{"formula": "Tl₄In₂Cr₃HfTi₂Se₁₆", "sg": "P1̄", "xc": "DFT-r2SCAN", "remark": "the magnetic order is undecided", "magnetic moment per atom [μB/atom]": 0.10}
{"formula": "cesium copper molybdenum oxide CsCuMo₃O₁₀", "sg": "Pnma", "xc": "r2SCAN+U", "compression modulus [GPa]": 63}
{"formula": "γ-NaAlO₂", "xc": "derived from HSE06, and from the study of self-trapping (r2SCAN, with the carrier's self-interaction removed), with any spin-orbit correction", "computed bandgap with any SOC correction, minus the depth of the hole polaron level [eV]": 3.49}
{"formula": "Ni₇Pd₂ intermetallic", "sg": "Immm", "xc": "DFT-r2SCAN", "ρ [g/cm³]": 9.85, "formation energy ΔEcp relative to the most competing phases [meV/atom]": 44, "cohesion energy [eV/atom]": 4.49, "N(EF) [per eV per atom]": 1.01}
{"formula": "Hg₁₀GeTcSe₄S₈", "sg": "P1", "xc": "r2SCAN+rVV10", "volume [Å³/atom]": 25.7}
{"formula": "WC-type VN", "sg": "P6̄m2", "xc": "DFT-r2SCAN", "magnetic moment per atom [μB/atom]": 0.00}
{"formula": "CuPb₂Bi₂ intermetallic", "sg": "P4/mnc", "case": "spin polarisation off", "xc": "DFT-r2SCAN", "ρ [g/cm³]": 10.68, "cohesion energy [eV/atom]": 2.69, "N(EF) [per eV per atom]": 0.422}
{"formula": "Li4CdGe2Te2Se5", "sg": "Cc", "xc": "r2SCAN+rVV10", "formation energy from the elements [eV/atom]": -0.80}